First-principles data

[TASK on r2SCAN geometries] 1.56 at.% Sb-substituted Ge (Fd-3m, impurity density 6.8×10²⁰ cm⁻³), neutral dopants in a periodic supercell, undoped r2SCAN lattice parameters, without SOC, CBM taken at L (remark: not checked against measurements; the sampled k-points may miss some valleys): E_F − E_C = 0.417 eV
[r2SCAN+rVV10//rev-vdW-DF2] the reaction Al(C2H5)2(EtCp)* → Al(C2H5)2* + (EtCp)* on Al/Co-terminated CoAl(110) (remark: the same calculation in rev-vdW-DF2 missed its lab check; the energy of spin polarization is rev-vdW-DF2's; the slab's lower magnetic state isn't used): reaction barrier measured from the adsorbed reactant = 0.69 eV, transition-state energy referenced to the vapor-phase reactant = -2.92 eV
[ωB97M-V//r2SCAN+rVV10 with a CCSD(T) cluster correction] Si(001)-(2×1):H surface, apart from the reacting sites, reaction GeH3* → GeH* + H2(g) (elimination from an adsorbed fragment; the group's H leaves with one of its own H atoms) at the two atoms of one dimer (Si-GeH3 and Si-H), surface supercell of 2.36 nm² (remark: not checked against measurements; a higher saddle may lie on the way; the surface rearranged as it relaxed): activation barrier = 1.89 eV, backward barrier from the adsorbed products = 0.48 eV
[PBEsol on HSE06 geometries] 4H-SiC in P6_3mc, #186, N_i-F_C, 4H polytype, charge +1, spin 1/2, on the hexagonal site of C, about Cs symmetry, nucleus: Si with 4 C at 1.88 to 1.90 Å, 3.02 Å from the atom with the most spin, mean of 2 alike (remark: a lower, rearranged state exists): Voronoi spin population of the atom = 0.001 electrons
[DD-r2SCAN] wurtzite BeO in P63mc, F on O's site next to interstitial H, in its lowest form at each charge (remark: not checked against measurements): minimum eigenvalue of the elastic dipole tensor P(q = -2), electron chemical potential at the VBM (positive for a defect that expands the host) = 16.8 eV, middle principal elastic dipole moment at charge -2, Fermi level at VBM (sign convention: positive expands the crystal) = 18.8 eV, maximum eigenvalue of the elastic dipole tensor P_ij for q = -2 and E_F = E_VBM (positive = expansive) = 32.1 eV
[r2SCAN+rVV10//rev-vdW-DF2] the reaction cyclo[C(CH3)CH2CH2CH2CH]* → cyclo[C(CH3)CH2CH2CHCH]* + H* on Sc/Si-terminated ScSi(010) (axes c < a < b) (remark: not checked against measurements; the program warned about an electronic state): reaction energy for separately adsorbed reactants and products = -0.22 eV
[ωB97M-V with measured sublimation enthalpies] the reaction MoO2I2(g) + 3 BH3(g) → Mo(s) + BHI2(g) + 2 BH2OH(g) + H2(g) (remark: this method missed its lab check): ΔH_r at 298 K = -5.07 eV
[HSE06 on r2SCAN geometries] non-crystalline In–Ga–Zn oxide with [In]:[Ga]:[Zn] = 3:1:2, Ga atom (bonded to 5 O; to 4 O without the defect; 3.86 Å from the defect) at interstitial H (charge -1; as H on metal; nearest metals Zn at 1.7 Å, Zn at 1.7 Å, In at 3.0 Å, In at 3.2 Å and Ga at 3.3 Å) (remark: such values missed their lab check; a learned potential made the glass; the structure isn't a minimum in HSE06; usually not the lowest form at this charge; includes a lasting rearrangement of the glass): NQCC C_Q for Ga-71 = -37.8 MHz
[HSE06-D3(BJ)//r2SCAN+rVV10] methylated amorphous SiO2 (a model of SiOCH), with 2.8 Si-CH3 and 1.4 OH per nm², reaction O-H* + PH2(tBu) → O-PH(tBu)* + H2 (PH2(tBu) = (tert-butyl)phosphine), 1.45 nm² cell (remark: r2SCAN+rVV10 missed its lab check on barriers; one patch of a glass that a learned potential made; the slab may have a lower form): activation barrier relative to the adsorbed state = 2.98 eV, transition-state energy relative to the separated reactants = 2.21 eV
[harmonic transition-state theory on optB88-vdW//rev-vdW-DF2] the reaction CCHOH* → CCHO* + H* on Ir(111) (remark: the same calculation in rev-vdW-DF2 missed its lab check on barriers): log10 of the forward rate constant in s⁻¹ at 200 °C = 8.8, log10 of the forward rate constant in s⁻¹ at 300 °C = 9.6, log10 of the forward rate constant in s⁻¹ at 400 °C = 10.1, log10 k_b (s⁻¹ per site, unit coverages) at 300 °C = 9.2
[HSE06-D3//r2SCAN+rVV10] aniline adsorbed on hydroxylated monoclinic HfO2(-111), with 2.3 terminal OH and 2.3 bridging OH per nm², 0.76 intact molecules per nm² (remark: not checked against measurements): E_ad (negative values indicate attraction to the surface) = -1.76 eV
[HSE06 hybrid DFT] regular Si-Si bond site with sulfur added near the interface between SiO2 and a (001)-oriented Si substrate (model 2), 1.9 Å deep in Si, measured from interface 1 (remark: one site in one model; the passivant doesn't stay bonded at the defect; the defect moves or rebonds away from this site; not checked against measurements): E_bind of S (isolated-atom reference, positive = stable against loss of the atom), same charge 0 with and without the atom = 3.23 eV, energy gained on binding a free sulfur atom when the Fermi level lies at the valence band maximum of silicon = 3.23 eV, S detachment energy to a free atom (electron chemical potential at Si midgap, positive if bound) = 3.23 eV, binding energy relative to an isolated S atom with the Fermi level at the Si conduction band minimum (positive = bound) = 3.23 eV
[harmonic transition-state theory on optB88-vdW//rev-vdW-DF2] the reaction SiO* → O* + Si* on Ni-terminated δ-Ni2Si(100) (axes b < a < c) (remark: the same calculation in rev-vdW-DF2 missed its lab check on barriers; the surface itself rearranges): log10 k_b (s⁻¹ per site, unit coverages) at 300 °C = 8.0
[PBE0-D3(BJ) on r2SCAN+rVV10 geometries] amorphous organosilica (SiCOH) with a quarter of its siloxane linkages replaced by Si-CH2-Si (represented by Si32C16O48H32), reaction Si-O + HBr → Si-Br + H-O of one molecule with one Si-O bond, one bond selected for low E_product, r = 1.62 Å, θ(Si–O–Si) = 131°, nearest neighbors of attacked Si: 4 O, of leaving O: 2 Si (remark: not checked against measurements; the glass is a bond-switching model): energy of the unreacted molecule adjacent to the bond vs. the isolated molecule and guest-free glass = -0.50 eV
[HSE06 on r2SCAN geometries] amorphous ternary oxide containing indium and zinc in a mole ratio of 1 to 1, O atom (bonded to 2 In and 2 Zn; 3.08 Å from the defect) at interstitial H (charge +1; as a hydroxyl; nearest metals Zn at 2.4 Å, Zn at 2.6 Å, In at 2.6 Å, In at 2.8 Å and In at 3.0 Å) (remark: such values missed their lab check; a learned potential made the glass): ¹⁷O quadrupole coupling C_Q (eQV_zz/h) = -2.24 MHz
[r2SCAN meta-GGA] Si2N2O in Cmc2_1, #36, F_O center, charge +1, Cs symmetry, atom: the defect's F, with 2 Si as neighbours: largest wavenumber from the one-atom partial Hessian (rest of the lattice frozen) = 462 1/cm, ν̃_E (intermediate-stiffness axis, all other atoms fixed) = 272 1/cm, lowest principal Einstein frequency of the atom with the rest of the lattice held fixed = 233 1/cm